First-principles data

At the HSE06 level, SrRhCoP2 (I-4m2) shows a c33 of 118.6 GPa, a c44 of 41.71 GPa, a VRH Poisson's ratio of 0.256, a longitudinal sound speed in the polycrystalline material of 5.470 km s⁻¹, a vt (polycrystal) of 3.132 km s⁻¹ and a ΘD (elastic) of 402.2 K.
At the PBEsol level, CuTaO3 (R-3) shows a directionally averaged hole effective mass (harmonic mean) of 3.814 m₀.